Calculated properties

CuYNa2I5Br (P1, #1) / DFT (PBEsol) / static dielectric constant ε0: 7
GaRh2CaSi (I4mm, #107), under 10 GPa pressure / r2SCAN meta-GGA / frequency of the lowest Γ-point optical mode (negative values denote imaginary frequencies): 167.8 cm-1